First-principles data

Task: estimate the PBEsol ΔSCF on r²SCAN+rVV10 geometries result for a P atom (in C4H10O2P; bonded to 2 O and C, and to W of the surface) of reacted BuPO3H2 (split into C4H10O2P (on W) and OH (on W)) on bare W(110) (coverage 0.67 per nm²) (remark: not checked against measurements; other products may be lower).
Answer: core-level P 2p3/2 binding-energy shift (relative to P bonded to 3 O and C in gaseous BuPO3H2, after adding the adsorbate-free surface's work function) -2.37 eV